Computed values

We ran B2GP-PLYP-D3(BJ)//ωB97X-D3(BJ) on the N⁺ + H + 2e⁻ channel of gas-phase NH electron ionization (remark: not checked against measurements) and found that its thermodynamic threshold energy at 0 K is 17.85 eV.

When S⁺ fragment ion production via e⁻ + WSCl3 → WCl3 + S⁺ + 2e⁻ in the gas phase is calculated with PBE0-D3(BJ)//ωB97X-D3(BJ) (remark: not checked against measurements), the thermodynamic threshold energy at 0 K is 15.30 eV.

We ran scalar-relativistic r2SCAN on an isolated pair of neutral Cr and Zn atoms (lowest electronic state found, relative to the separate atoms) (remark: not checked against measurements) and found that its potential energy of interaction with the atoms 1.2 Å apart is 37.11 eV, its potential energy of interaction with the atoms 1.3 Å apart is 24.74 eV, its potential energy of interaction with the atoms 1.4 Å apart is 16.55 eV, its potential energy of interaction with the atoms 1.5 Å apart is 11.02 eV, its potential energy of interaction with the atoms 1.6 Å apart is 7.322 eV and its potential energy of interaction with the atoms 1.8 Å apart is 3.049 eV.

We ran PBE0-D3(BJ)/SMD//B3LYP-D4 on the aqueous cleavage of the Si-N bond of Si(NH2)2(OH)-NHSiH3 (a cluster model of silicon nitride) by acid hydrolysis with H3O⁺ (no further explicit waters, etchant at 1 mol/L, associative path) (remark: this method missed its lab check; probably overstates the barrier, as another protonated group would leave first; with so few waters the separated reactants lie too high, so the etchant seems too reactive; ωB97M-V's Si-N barriers are far below those from measured etch rates) and found that its Gibbs energy of activation at 25 °C taken as the largest increase from the reactants or any preceding minimum is 114.0 kJ mol⁻¹ and its log10 of the pseudo-first-order Eyring rate constant per bond in s⁻¹ at 25 °C and 1 mol/L etchant is -7.2.

When perovskite SrTiO3 with 4 Sr replaced by Ca in a supercell of 8 formula units (one quasi-random cell, (001) film clamped to the lattice of LaNiO3, space group Pm) is calculated with r2SCAN+rVV10 (remark: not checked against measurements; for one orientation of the dopants), the average bond length dav of Sr is 2.652 Å, the length of the shortest bond to any strontium atom is 2.452 Å, the effective coordination number of Sr is 10.1, the largest strontium shift from the ideal position is 0.13 Å, the average bond length dav of Ca is 2.513 Å and the length of the shortest bond to any calcium atom is 2.302 Å.

We ran transition-state theory on r2SCAN+rVV10 on the reaction SiH4 → SiH3* + H* (opening one of the surface's Si-O bonds) on dried amorphous SiO2, with strained, exposed Si and 1.4 free OH per nm² (1.45 nm² cell, gas at 10 Pa) (remark: this method missed its lab check on sticking probabilities; one patch of a glass that a learned potential made; the slab has a lower form) and found that its activation energy for reaction out of the adsorbed state from the Arrhenius equation at 250 °C is 0.36 eV, its log₁₀ of the Arrhenius prefactor for the surface reaction starting from the adsorbed state, in s⁻¹, at 250 °C is 11.0, its log10[k(250 °C)/s⁻¹] for the adsorbed precursor state reacting is 7.5, its log10 of the reverse rate constant in s⁻¹ at 250 °C is -1.5 and its log10(r_fwd / s⁻¹) per site at 250 °C, reverse reaction neglected is 0.1.

When H on As's site in zinc-blende GaAs (F-43m) (charge -2, H relaxed off the site, like an interstitial beside a vacancy, no free-carrier scattering, 1e20 defects/cm³) is calculated with PBEsol (partly with r2SCAN force constants) + T-matrix and Boltzmann transport (remark: the same calculation in r2SCAN missed its lab check on dopants that give free carriers; from a small supercell, whose images affect the defect strongly; rough, as an atom is too loosely held to be harmonic; rough, as it relaxed to another structure than r2SCAN's; that move may be an artifact of one k-point; rough, as its distortion may be an artifact of one k-point), the ⟨τph-def⁻¹⟩ at 0.5 THz (mass difference only) is 0.015 ns⁻¹, the ⟨τph-def⁻¹⟩ at 1 THz (mass difference only) is 0.25 ns⁻¹, the ⟨τph-def⁻¹⟩ at 1.5 THz (mass difference only) is 1.5 ns⁻¹, the ⟨τph-def⁻¹⟩ at 2 THz (mass difference only) is 7.2 ns⁻¹, the ⟨τph-def⁻¹⟩ at 3 THz (mass difference only) is 32 ns⁻¹ and the ⟨τph-def⁻¹⟩ at 4 THz (mass difference only) is 10 ns⁻¹.

We ran HSE06 on r2SCAN geometries on an In atom (bonded to 6 O at 2.14 to 2.30 Å) in amorphous phase of In-Ga-Zn-O with 2:2:1 cation stoichiometry (defect-free, melt-quenched sample 1) (remark: such values missed their lab check, which had only other elements; a learned potential made the glass) and found that its ¹¹⁵In quadrupolar coupling constant C_Q is 146 MHz.

When sulfur incorporated on the selenium sublattice (S(Se)) in zinc-blende ZnSe is calculated with r2SCAN with HSE06 band edges, the stable dopant charge state q (the only one) is 0.00 e.

We ran r2SCAN+rVV10//rev-vdW-DF2 on a Me-amd adlayer on Ru(0001) (1.59 nm² cell, Me-amd: N,N'-dimethylacetamidinate) (remark: not checked against measurements) and found that its mean formation energy per adsorbate at 0.6 per nm², referenced to CH4(g), NH3(g) and H2(g) is 2.83 eV, its mean formation energy per adsorbate at 1.3 per nm², referenced to CH4(g), NH3(g) and H2(g) is 2.94 eV, its mean formation energy per adsorbate at 1.9 per nm², referenced to CH4(g), NH3(g) and H2(g) is 3.05 eV, its mean formation energy per adsorbate at 2.5 per nm², referenced to CH4(g), NH3(g) and H2(g) is 3.12 eV, its mean formation energy per adsorbate at 3.1 per nm², referenced to CH4(g), NH3(g) and H2(g) is 3.19 eV and its mean formation energy per adsorbate at 3.8 per nm², referenced to CH4(g), NH3(g) and H2(g) is 3.33 eV.

We ran HSE06 hybrid DFT on a Si vacancy near the interface of SiO2 on Si(110) (8.6 Å into the Si from interface 1, at a site bonded to 4 Si, Fermi level at the VBM of Si, against Si) (remark: one site in one model; not checked against measurements) and found that its formation energy (q = +2) is 4.20 eV, its formation energy (q = +1) is 4.06 eV, its formation energy (q = 0) is 4.14 eV, its formation energy (q = -1) is 4.89 eV and its formation energy (q = -2) is 5.81 eV.

We ran scalar-relativistic r2SCAN on an isolated system of two neutral rubidium atoms (lowest state found, φ defined by V(r) = (Z_1Z_2e²/4πε_0r)φ(r)) (remark: not checked against measurements) and found that its screening function at an interatomic distance of 0.3 Å is 0.133, its screening function at an interatomic distance of 0.35 Å is 0.104, its screening function at an interatomic distance of 0.4 Å is 0.0826, its screening function at an interatomic distance of 0.45 Å is 0.0672, its screening function at an interatomic distance of 0.5 Å is 0.0557 and its screening function at an interatomic distance of 0.6 Å is 0.0360.

When the reaction SiH4(g) → SiH3* + H* (dissociative adsorption) at the two atoms of one dimer (bare Ge and bare Ge) on adsorbate-free Ge(001)-(2×1) strained biaxially by −1.5% in the surface plane (2.48 nm² surface cell) is calculated with RPBE//r2SCAN+rVV10 (remark: r2SCAN+rVV10 missed its lab check on barriers), the Ea (relative to the adsorbed state) is 0.58 eV, the saddle-point energy relative to the separated reactants is 0.81 eV, the activation energy of the reverse reaction is 1.58 eV and the overall energy barrier (largest rise from any state to a later one) is 0.81 eV.

We ran HSE06-D3(BJ)//r2SCAN+rVV10 on the etch step (*Si)2(*SiF)Si• + CH3F(g) → (*Si)2(*SiF)SiF + CH3(g) (the dangling bond taking F from CH3F) on F-terminated Si(100)-(2×1), one F per dimer atom (1.18 nm² surface cell) (remark: not checked against measurements) and found that its binding energy of the reactant on the surface before reaction (negative if bound) is -0.38 eV, its ΔE (separated reactants → separated products) is -0.70 eV, its reaction energy from the separated reactants to the adsorbed products, before desorption is -0.86 eV and its desorption energy of the volatile product is 0.16 eV.

We ran r2SCAN+rVV10 on one Mo atom on a free-standing pristine WSe2 monolayer with the trigonal prismatic 1H structure (at its final position after adsorption) (remark: this method missed its lab check) and found that its out-of-plane distance from the center plane of the sheet is 3.78 Å.

We ran optB88-vdW on rev-vdW-DF2 geometries on an ordered monolayer of the sulfonic acid C12H26O3S (R-SO3H → RSO3* + H*, R = dodecyl, H* on a surface anion) on bare (0001)-oriented α-Al2O3 substrate (3.41 molecules per square nanometre, with 2 in the computational cell) (remark: not checked against measurements) and found that its reaction energy per molecule relative to the uncoated surface and gas-phase molecules (negative = favorable) is -4.39 eV.

When the etch step CH2F2(g) → CH2F (on 1 O and 1 Sr) + F (on 2 Sr) (CH2F2 breaking its C-F bond) on bare (001) face of tetragonal-phase SrTiO3, terminated by a SrO plane (1.21 nm² surface cell) is calculated with transition-state theory on ωB97M-V//r2SCAN+rVV10 (remark: not checked against measurements), the common logarithm of the reaction frequency per free site in s⁻¹ at 25 °C, gas supplied at 1 Torr is -25.3, the common logarithm of the reaction frequency per free site in s⁻¹ at 250 °C, gas supplied at 1 Torr is -13.7, the common logarithm of the reaction frequency per free site in s⁻¹ at 600 °C, gas supplied at 1 Torr is -7.2, the log10(k/s⁻¹) from the adsorbed state at 25 °C is -22.9, the log10(k/s⁻¹) from the adsorbed state at 250 °C is -7.7 and the log10(k/s⁻¹) from the adsorbed state at 600 °C is 0.4.

We ran r2SCAN-D4/SMD//B3LYP-D4 on Ge–Ge scission by HF in aqueous media (germanium modeled as the GeHF2–GeH3 cluster) (microsolvated by 3 extra waters, 1 mol/L etchant, associative route) (remark: this method missed its lab check; in ωB97M-V/SMD it lies below a neighboring minimum, so is no barrier from that side) and found that its Gibbs free energy of the first transition state (Ge-F bond formation and H transfer) relative to the separated reactants at 25 °C is 20.9 kJ mol⁻¹ and its relative Gibbs energy of the third transition state (hydrogen transfer, 25 °C, separated reactants = 0) is 141.6 kJ mol⁻¹.

When a Ga atom (bonded to 5 O; 3.84 Å from the defect) at an O vacancy holding one H (charge +1; as H on metal; the missing O was bonded to 1 Ga and 3 Zn; nearest metals Ga at 1.7 Å, Zn at 2.1 Å, Zn at 2.1 Å, Zn at 2.3 Å and Ga at 3.0 Å) in amorphous phase of In-Ga-Zn-O with 1:3:2 cation stoichiometry is calculated with r2SCAN meta-GGA (remark: such values missed their lab check; a learned potential made the glass), the ⁷¹Ga quadrupole coupling constant (C_Q) is -19.0 MHz and the asymmetry ηQ of the quadrupole coupling tensor is 0.82.

When the bcc Mo(110) / 12.5 S atoms per nm² / bcc Mo(110) junction (listed from the bottom up, close-packed rows parallel) is calculated with DFT (PBEsol) (remark: the same calculation in r2SCAN missed its lab check; an idealized interface), the minimum work of separation is 0.98 J/m2.

When the second transition state in the aqueous oxidation of the Si-Si bond of SiH2(OH)-SiH2BH3⁻ (a cluster model of boron-doped silicon) by HO2⁻ (3 further explicit waters, etchant at 1 mol/L, multistep oxidation; at this point: Si-O forms, Si-Si breaks, O-O breaks and H transfer) is calculated with ωB97M-V/SMD//B3LYP-D4 (remark: continuum solvation is poor at so high a charge), the Wiberg bond order (WBO) of the silicon–silicon bond to the leaving group is 0.75, the IAO atomic charge at the Si centre is 0.96 e and the IAO charge q(Si) of the leaving atom is 0.30 e.

We ran LAK on r2SCAN geometries on an O atom (bonded to 4 In; 2.75 Å from the defect) at an O vacancy holding one H (charge +1; as H on metal; the missing O was bonded to 3 In and 1 Ga; nearest metals In at 2.0 Å, Ga at 2.0 Å, In at 2.7 Å, In at 3.3 Å and Ga at 3.6 Å) in amorphous phase of In-Ga-Zn-O with 2:1:1 cation stoichiometry (remark: such values missed their lab check; a learned potential made the glass; the sign means little, as η is near 1) and found that its ¹⁷O QCC (C_Q) is 1.68 MHz.

We ran DD-PBE0 + transition-state theory with r2SCAN prefactors on interstitial H in amorphous In-Ga-Zn-O with an In:Ga:Zn atomic ratio of 10:1:1 (realization no. 2 of the 177-atom cell) (remark: a learned potential made the glass; the activation energy is too high, to judge by measurements) and found that its log10(D [cm²/s]) (q = +1, T = 100 °C) is -21.8, its log10(D [cm²/s]) (q = +1, T = 200 °C) is -17.1, its log10(D [cm²/s]) (q = +1, T = 300 °C) is -14.0 and its log10(D [cm²/s]) (q = +1, T = 400 °C) is -11.9.

When an isolated system of one neutral titanium atom and one neutral cadmium atom (different orbitals for different spins, lowest state found) is calculated with scalar-relativistic r2SCAN, the number of spin-up minus spin-down electrons with the atoms 2.2 Å apart is 4, the number of spin-up minus spin-down electrons with the atoms 2.4 Å apart is 4 and the number of spin-up minus spin-down electrons with the atoms 2.6 Å apart is 4.